2H-tungsten diselenide, defect pair of substitutional nitrogen on the selenium site and substitutional nitrogen on the selenium site (N_{Se}–N_{Se}), 2H polytype, at the measured lattice, charge 0, Cs symmetry; HSE06; average N–W distance over 3 neighbors for the second of the defect's two N atoms 2.000 Å; average distance between one of the two defect N atoms and 3 neighboring W atoms 2.001 Å